compound; case; method; remark; result
non-crystalline SiO₂ with 4.1 surface OH groups per square nanometer; "reaction [C2H3O2]* + HfCp(NMe2)3 → NMe2* + [C2H3O2]Hf(C5H5)(NMe2)2 (HfCp(NMe2)3 = (cyclopentadienyl)tris(dimethylamido)hafnium) at a full inhibitor layer of acetic acid (bound by AcOH + OH* → C2H3O2* + H2O; 3.4 per nm²), A = 1.45 nm² per cell"; HSE06-D3(BJ)//r2SCAN+rVV10; "not checked against measurements; one patch of a glass that a learned potential made; the slab has a lower form"; ΔE, separated reactants → adsorbed products -1.30 eV
CH₃C(CH)N(a) → CH₂C(CH)N(a) + H(a) on the Mo(111) facet; -; optB88-vdW//rev-vdW-DF2; not checked against measurements; reaction energy with each species adsorbed separately 0.20 eV